Calculated properties

1. Si(111) slab with a single H atom adsorbed on every top-layer atom, band of the symmetric C-H stretch of CH3 bonded to Si (3 modes per cell) at the reacting site after the step Si-H* + SiMe3(NMe2) → Si-SiMe3* + HNMe2, simulation cell of 1.2 nm²: rev-vdW-DF2 (remark: not checked against measurements; the product may have lower forms) IR intensity per cell with the field normal to the surface 13 km/mol
2. amorphous SiO2 with 4.1 OH per nm², band of the Si-O stretch of OH bonded to Si (mixed with the bend of OH bonded to Si; the higher in wavenumber of 2 such; one mode per cell) at the reacting site after the step O-H* + SiMe3Cl → O-SiMe3* + HCl, 1.5 nm² cell: rev-vdW-DF2 (remark: not checked against measurements; one small patch, and a learned potential made the glass; the product may have lower forms) IR intensity per cell with the field normal to the surface 110 km/mol